First-principles data

calcium samarium nickel oxide CaSmNiO$_4$ in I4mm, No. 107 by DFT (r2SCAN) => formation energy per atom -2.67 eV atom⁻¹
HgIn in R-3m by r²SCAN+rVV10 => formation energy per atom -0.03 eV atom⁻¹
thorium monophosphide in Fm$\bar{3}$m, No. 225 by DFT (r2SCAN) => formation energy per atom -1.74 eV atom⁻¹; vs measured: formation enthalpy -83.2 kcal/mol (single crystal, 298 K)
magnesium copper silicide MgCu$_2$Si in P6$_3$/mmc, No. 194 by DFT (r2SCAN) => formation energy per atom -0.13 eV atom⁻¹
barium titanium tin oxide Ba$_2$TiSnO$_6$ in Fm$\bar{3}$m, No. 225 by hybrid DFT (HSE06) => formation energy per atom -2.74 eV atom⁻¹
lithium zinc gallium oxide LiZn$_2$GaO$_4$ in I$\bar{4}$2m, No. 121 by hybrid DFT (HSE06) => formation energy per atom -1.81 eV atom⁻¹
LiZrSe2 in P-3m1 by r²SCAN+rVV10 => formation energy per atom -1.56 eV atom⁻¹
Li2AgSn in F-43m by DFT (r2SCAN) => formation energy per atom -0.37 eV atom⁻¹
thorium germanide Th$_5$Ge$_3$ in P6$_3$/mcm, No. 193 by DFT (r2SCAN) => formation energy per atom -0.65 eV atom⁻¹
TaBr$_2$F$_2$ in Cmmm, No. 65 by rev-vdW-DF2 => formation energy per atom -2.00 eV atom⁻¹
lithium platinum silicide Li$_2$PtSi in P6$_3$/mmc, No. 194 by DFT (r2SCAN) => formation energy per atom -0.61 eV atom⁻¹
barium silver telluride Ba$_2$Ag$_2$Te$_3$ in R$\bar{3}$m, No. 166 by r²SCAN+rVV10 => formation energy per atom -1.23 eV atom⁻¹
β-Ti$_3$Au by DFT (r2SCAN) => formation energy per atom -0.39 eV atom⁻¹
orthorhombic BaTiOF4 in Pca2_1, #29 by DFT (r2SCAN) => formation energy per atom -3.86 eV atom⁻¹
anatase iridium oxide in I4$_1$/amd, No. 141 by DFT-PBEsol => formation energy per atom -0.58 eV atom⁻¹; vs measured: IrO2 (P42/mnm): formation enthalpy -242.7 kJ/mol (298.15 K)
Ca3(SeO3)2Cl2 in C2/m by DFT (r2SCAN) => formation energy per atom -2.18 eV atom⁻¹